KCNS(010) surface (Pbcm), thickness t = 13.1 Å by r2SCAN => valence band maximum below the vacuum level 6.21 eV
Co3AgCu2(11-20) surface (P3m1), thickness t = 3.8 Å by r2SCAN => WF 4.30 eV
Zr3Mn2Au(110) surface (P4/mmm), thickness t = 6.7 Å by SevenNet-l3i5 (machine-learned potential) => surface formation energy 1.31 J/m²
WFePt2(110) surface (P4/mmm), thickness t = 7.7 Å by HSEsol => calculated band gap 0.00 eV
In2AlBSb4(010) surface (Cm), thickness t = 8.6 Å by HSE06 (remark: doubtful: it includes the strain energy of another functional's geometry) => surface formation energy 0.33 J/m²
Zr6GeSb2 (P31m), neutral Sb vacancy, 27-atom cell by HSE06 => mean density of states in a window of roughly ±0.4 eV centred on EF 0.459 states/eV per atom
Zr2NiZn3(10-10) surface (P63/mmc), thickness t = 13.2 Å by HISS => WF 3.66 eV
Ag3Al(11-20) surface (P-6m2), thickness t = 4.3 Å by PBEsol => surface formation energy 1.27 J/m²